{"formula": "HfTi2NbN4", "sg": "P-1", "case": "neutral hafnium-on-titanium antisite defect (HfTi), 32-site supercell, all Δμ = 0 relative to the elemental phases", "xc": "PET-OMAD-S (machine-learned potential)", "E_f [eV]": 0.03}
{"formula": "CsOs2O6", "sg": "I41/amd", "case": "neutral Cs vacancy, 36-atom cell, from the pure elements", "xc": "GGA-PBEsol", "E_f [eV]": 3.60}